Calculated properties

## AgAl$_{5}$S$_{8}$ in F$\bar{4}$3m
optB88-vdW results
hole effective mass (harmonic mean over directions): 1.074 mₑ